Calculated properties

hybrid DFT (HSE06) run on HfPtNi4 [F-43m, No. 216], neutral V_Hf, 24-atom cell (remark: doubtful) finished: DOS near EF (about ±0.4 eV) = 0.619 states/eV per atom